[DFT-r2SCAN] TaRhGa (Pnma, orthorhombic), (210) facet: work function φ = 4.39 eV